Computed values

Task: estimate the HISS+SOC result for Sn3PbS3Se (space group #47) (remark: doubtful: the cell and its end members may not have kept one structure).
Answer: ΔE_mix vs. Pmmm Pb4S3Se and Pmmm Sn4S3Se -0.428 meV per atom